{"compound": "amorphous indium-gallium oxide (2:1 In:Ga)", "system": "In atom (bonded to 6 O; 2.30 Å from the defect) at an O vacancy (charge +2; the missing O was bonded to 4 In; nearest metals In at 2.3 Å, In at 2.4 Å, In at 2.5 Å, In at 2.8 Å and In at 3.0 Å)", "method": "r2SCAN meta-GGA", "remark": "not checked against measurements; a learned potential made the glass; without the cell's charged background, about 0.2 eV higher per unit of positive charge; with the core hole its sign may differ", "initial-state chemical shift of the In 1s binding energy from its mean in the defect-free film [eV]": 0.34, "initial-state In 1s core-level binding energy shift relative to the same atom in the defect-free structure [eV]": 0.41}